Computed values

1. slab of Si(111) whose top-layer atoms are each capped with one H, etch step (*Si)GeHCl2 + HF(g) + H2O(g) → *SiH + GeHCl2F(g) + H2O(g) (HF breaking the last Ge-Si back bond, with H2O as the proton's relay), cell area 1.15 nm²: transition-state theory on RPBE//r2SCAN+rVV10 (remark: r2SCAN+rVV10 missed its lab check on barriers) log10 of the elementary-step rate constant in s⁻¹ from the adsorbed state at T = 25 °C -25.8, log10 of the elementary-step rate constant in s⁻¹ from the adsorbed state at T = 250 °C -10.1
2. H-covered Si(001)-2×1, with its top two layers of Ge, reaction H* + H* → H2(g) (recombinative desorption) with one atom from each of two neighbouring top atoms that aren't dimerised (GeH-H and GeH-H), 2.36 nm² supercell: transition-state theory on HSE06-D3(BJ)//r2SCAN+rVV10 with a ωB97M-V cluster correction (remark: r2SCAN+rVV10 missed its lab check on barriers; a lower path may exist) log10 of the rate constant in s⁻¹ at 400 °C -1.9, log10 of the rate constant in s⁻¹ at 600 °C 1.9, log10 of the rate constant in s⁻¹ at 800 °C 4.3, log10 of the rate constant in s⁻¹ at 1000 °C 5.9
3. a-SiO$_2$ surface, OH coverage 4.1 nm⁻², reaction O-H* + O-Si(SiCl3)Cl2* → (O)2Si(SiCl3)Cl* + HCl (later ligand exchange; following O-H* + Si2Cl6 → O-Si(SiCl3)Cl2* + HCl; the grafted Si is bonded to one O of the surface; SiCl3 = trichlorosilyl), 1.45 nm² supercell: transition-state theory on rev-vdW-DF2//r2SCAN+rVV10 (remark: r2SCAN+rVV10 missed its lab check on barriers; may be largely strain; one patch of a glass that a learned potential made) log10 of the rate constant in s⁻¹ at 100 °C -9.4, log10 of the rate constant in s⁻¹ at 200 °C -4.9, log10 of the rate constant in s⁻¹ at 300 °C -2.0, log10 of the rate constant in s⁻¹ at 400 °C 0.0
4. Cl-terminated Ge(001)-(2×1) except at the reaction site, reaction AsH3(g) → AsH2* + H* (dissociative adsorption) at the two atoms of one dimer (bare Ge and bare Ge), 2.56 nm² supercell: transition-state theory on HSE06-D3(BJ)//r2SCAN+rVV10 (remark: r2SCAN+rVV10 missed its lab check on barriers) log10 k$_{ads}$→TS (k in s⁻¹) at 300 °C 5.1, log10 k$_{ads}$→TS (k in s⁻¹) at 400 °C 6.2, log10 k$_{ads}$→TS (k in s⁻¹) at 500 °C 7.1
5. α-Al$_2$O$_3$(0001), hydroxylated, 15.3 bridging OH groups/nm², reaction O-H* + O-MoF5* → (O)2MoF4* + HF (later ligand exchange; following O-H* + MoF6 → O-MoF5* + HF; the grafted Mo is bonded to one O of the surface), 1.37 nm² supercell: transition-state theory on RPBE//r2SCAN+rVV10 (remark: r2SCAN+rVV10 missed its lab check on barriers; a higher saddle may lie on the way; a lower path may exist) log10 of the rate constant in s⁻¹ at 100 °C -11.1, log10 of the rate constant in s⁻¹ at 200 °C -6.3, log10 of the rate constant in s⁻¹ at 300 °C -3.2, log10 of the rate constant in s⁻¹ at 400 °C -1.0
6. β-Si$_3$N$_4$(0001) terminated with 6.0 NH$_2$ and 6.0 NH groups per nm², reaction N-AlCl2* + NH3 → N-AlCl(NH2)* + HCl (co-reactant's ligand exchange; following N-H* + AlCl3 → N-AlCl2* + HCl; the grafted Al is bonded to one N and two NH2 of the surface), 1.50 nm² supercell: transition-state theory on r2SCAN+rVV10 (remark: this method missed its lab check on barriers; the products lie above the transition state) log₁₀ of the first-order rate constant for crossing the barrier from an intermediate, in s⁻¹, at 300 °C 5.7, log₁₀ of the first-order rate constant for crossing the barrier from an intermediate, in s⁻¹, at 400 °C 6.7